rhombohedral V5Ga2C3 (R-3m, #166)
functional: r²SCAN
root mean square Fermi velocity: 3.24 10⁵ m/s
ω_p,a: 4.17 eV
Drude plasma frequency for E ∥ b: 4.17 eV
Drude plasma frequency for E ∥ c: 1.40 eV

(010)-oriented monoclinic RuAsTe surface (P21/c, #14)
functional: r2SCAN+rVV10
specific surface energy: 1.4 J/m^2

RbSbF6 (R-3)
functional: r2SCAN+rVV10
crystal density: 4.35 g/cm^3
energy above the lowest-energy combination of other phases: -271 meV per atom
cohesive energy (E_coh): 3.95 eV atom⁻¹

(001)-oriented tetragonal CuIn2AsS2 surface (I-4m2, #119)
functional: r²SCAN
ionization energy: 5.3 eV

cubic ZnTe (zinc telluride) (F-43m, #216)
functional: HSE06
computed smallest direct gap: 2.23 eV
measured: band gap 2.25 eV (cubic, 300 K)

orthorhombic TiRh2 (Cmmm, #65)
functional: r²SCAN
magnetization M: 0.0 Bohr magnetons per atom

tetragonal KNaLaTaO5 (P4/nmm, #129)
functional: r²SCAN
formation energy from the elements: -3.0 eV atom⁻¹

(331)-oriented Heusler ScNi2Al surface, NSP calculation
functional: r²SCAN
specific surface energy: 1.8 J/m^2

orthorhombic Y2HfO5 (Cmcm, #63)
functional: BSE on r2SCAN
X-ray linear dichroism (XLD) at the oxygen K edge: 4.98 Mb
E_CBM − E_peak for the first O K-edge XANES peak (BSE): 0.5 eV

pyrite-type CdSe2 (Pa-3, #205)
functional: AMSET without the carriers' screening of phonons (r2SCAN's bands fitted to HSE06's, with spin-orbit coupling)
POP share of the total hole scattering rate at 600 K (pure crystal): 97 %
ratio of the maximum p-type power factor along the best axis to the worst-axis power factor at the same carrier concentration (AMSET, 600 K): 1.0
AMSET best-axis power factor S²σ at optimal hole doping at 600 K: 21.0 μW/(cm K²)
electrical conductivity σ computed with AMSET for 10¹⁹ cm⁻³ hole doping at 600 K: 31 S/cm
AMSET-calculated mobility at 600 K for a hole concentration of 10¹⁹ cm⁻³: 19 cm²/(V s)

monoclinic As2Se2S (C2/m, #12)
functional: HSE06
computed smallest direct gap: 1.28 eV

quaternary Heusler MnCoNiSn
functional: r²SCAN
atomic volume: 14 Å³/atom

monoclinic Cu5Mn7O16 (C2/m, #12), gap: HSE06, wavelength: 193, period: 100, width: 30, height: 150
functional: r2SCAN+U, with independent particles
optical constant n of the film at a wavelength of 193 nm: 1.75
k_film(193 nm): 0.97

orthorhombic Mg3SeS2 (Immm, #71)
functional: G0W0 from r2SCAN
computed target G0W0 bandgap for the scissors-shifted spectrum: 4.24 eV
computed QP gap at the G0W0 level: 4.24 eV

tetragonal GdAgTe2 (P-421m, #113)
functional: Boltzmann equation in r2SCAN
remark: without scattering by spins
κ_L anisotropy (max/min) at 300 K from the r²SCAN phonon BTE: 1.03
minimum over directions of the lattice thermal conductivity κ_l at 300 K from r2SCAN Boltzmann transport: 0.97 W m⁻¹ K⁻¹
r2SCAN direction-averaged lattice thermal conductivity κ_L at 300 K: 0.979 W m⁻¹ K⁻¹

In8As7P (F-43m)
functional: DD-r2SCANH with spin-orbit coupling
computed band gap: 0.5 eV

YNiAl2 (Cmcm)
functional: r²SCAN
intermediate principal plasma energy normalized to the largest: 0.79
fraction of incident solar radiation absorbed by a flat surface: 44 %
visible light transmission (VLT) at 200 nm film thickness: 0.00 %
plasmonic FOM (−Re ε/Im ε) at 555 nm: 0.00
R(555 nm): 53 %
reflectivity difference ΔR between polarisations at λ = 555 nm: 4 points

(310)-oriented tetragonal Y5Bi4Te surface (I4/m, #87)
functional: r2SCAN+rVV10
work function: 3.6 eV

orthorhombic Fe2Co3Al (Cmmm, #65)
functional: r²SCAN
shear modulus G: 122 GPa
tensile modulus: 306 GPa

(112)-oriented tetragonal KBaAg2Te4 surface (I4mm, #107)
functional: r2SCAN+rVV10
specific surface energy: 0.5 J/m^2

stannite-type copper zinc tin sulphide
functional: HSE06
magnetization M: 0.0 Bohr magnetons per atom

triclinic Ag2HgGeTeS3 (P1, #1), element: Ge
functional: r2SCAN+rVV10, harmonic
lowest zone-center optical phonon frequency from r2SCAN (imaginary modes shown as negative): 30 1/cm
highest q = 0 phonon frequency from the analytic part of the r2SCAN dynamical matrix: 362 1/cm
lowest phonon frequency at cell-doubling wave vectors from r2SCAN (negative values denote imaginary modes): 18 1/cm
phonon ω_min (r2SCAN, negative if imaginary, else 0): 0 1/cm
highest r2SCAN phonon frequency: 381 1/cm
first moment of the normalized r2SCAN phonon density of states: 154 1/cm

cubic Ba2YNbO6 (barium yttrium niobate) (Fm-3m, #225)
functional: r2SCANh
high-frequency relative permittivity: 4.23
lowest zone-center optical phonon frequency: -74 1/cm
ω_max(Γ) with LO–TO splitting: 821 1/cm

SrNb4O6 (P4/mmm)
functional: r²SCAN
formation energy from the elements: -2.6 eV atom⁻¹

hexagonal ScGaO3 (P63cm, #185)
functional: HSE06
computed smallest direct gap: 5.11 eV
computed band gap with SOC: 4.99 eV

(110)-oriented monoclinic AgMgGaSe3 surface (Cc, #9)
functional: r2SCAN+rVV10
specific surface energy: 0.6 J/m^2

(210)-oriented monoclinic Co2GeAs surface (P21/c, #14), NSP calculation
functional: PBEsol
specific surface energy: 1.7 J/m^2

trigonal SrZn7O8 (P3m1, #156), gap: HSE06, wavelength: 532, thickness: 500
functional: r2SCAN with independent particles and HSE06's gap
variation of the optical absorption onset with polarisation: 0.03 eV
optical absorption coefficient α at 532 nm: 0.00 per μm
maximum theoretical power conversion efficiency (PCE) of a solar absorber layer 500 nm thick: 8.9 %
IPA optical dielectric constant: 3.75

double perovskite La2MgMnO6, gap: HSE06, wavelength: 193, thickness: 500
functional: r2SCAN+U
computed E_P at the smallest direct gap: 0.00 eV

rhombohedral ScCrO3 (scandium chromite) (R3c, #161), (11-20)-oriented surface
functional: r²SCAN
specific surface energy: 1.8 J/m^2

cubic CsAg3Te3 (Pm-3n, #223)
functional: r²SCAN
formation energy from the elements: -0.4 eV atom⁻¹

monoclinic Cu2CdSnTe2S2 (C2, #5), temperature: 300
functional: r²SCAN
maximum directional lattice thermal conductivity at 300 K from the Boltzmann transport equation with r2SCAN: 4.23 W m⁻¹ K⁻¹
lattice contribution to the thermal conductivity at 300 K (directional average, single isotope per element, r2SCAN + BTE): 4.03 W m⁻¹ K⁻¹
Γ_4ph/Γ_total of heat-carrying phonons (r2SCAN, 300 K): 15 %
phonon mean free path at 50% cumulative lattice thermal conductivity at 300 K (BTE, r2SCAN): 113.8 nm
r2SCAN-BTE κ_l ∥ a at 300 K: 3.89 W m⁻¹ K⁻¹
lattice contribution to the thermal conductivity along b at 300 K (Boltzmann transport, r2SCAN meta-GGA): 4.17 W m⁻¹ K⁻¹